Calculated properties

Q: What does r2SCAN+rVV10 with HSE06 band edges give for cubic LiGa(110) on top of orthorhombic CaTiO<sub>3</sub>(100) (remark: this method failed a lab check: a barrier's change between two metals on one substrate)?
A: The electron injection barrier is 0.20 eV and the hole injection barrier is 3.73 eV.

Q: What does r2SCAN+rVV10 with HSE06 band edges give for P6/mmm TaB2(10-11) on Fm-3m Na2O(110) (remark: this method failed a lab check: a barrier's change between two metals on one substrate)?
A: The electron injection barrier is 0.31 eV and the hole injection barrier is 3.28 eV.

Task: estimate the r2SCAN+rVV10 with HSE06 band edges result for the Ti<sub>2</sub>CCl<sub>2</sub>/single-layer MoSi<sub>2</sub>N<sub>4</sub> junction (remark: this method failed a lab check: a barrier's change between two contacts, against spectra).
Answer: electron injection barrier 1.355 eV and hole injection barrier 1.022 eV

Q: What does r2SCAN+rVV10 with HSE06 band edges give for Im-3m Mo(110) on Fm-3m BaO(100) (remark: this method failed a lab check: a barrier's change between two metals on one substrate)?
A: The electron injection barrier is 0.19 eV and the hole injection barrier is 3.03 eV.

Q: What does r2SCAN with HSE06 band edges give for Si(111) with a Co<sub>2</sub>Si overlayer?
A: The electron injection barrier is 0.64 eV and the hole injection barrier is 0.47 eV.

Q: What does r2SCAN+rVV10 with HSE06 band edges give for the interface between Au(111) and β-silicon nitride-structured Si<sub>3</sub>N<sub>4</sub>(10−10)?
A: The electron injection barrier is 4.07 eV.

Q: What does r2SCAN+rVV10 with HSE06 band edges give for rhombohedral LiPb(11-20) on top of monoclinic MgMoO<sub>4</sub>(010) (remark: this method failed a lab check: a barrier's change between two metals on one substrate)?
A: The electron injection barrier is 0.67 eV and the hole injection barrier is 4.45 eV.

Task: estimate the r2SCAN with HSE06 band edges result for 4H-SiC(0001) with a Fe<sub>3</sub>Sn overlayer (remark: this method failed its lab check).
Answer: electron injection barrier 1.13 eV and hole injection barrier 2.00 eV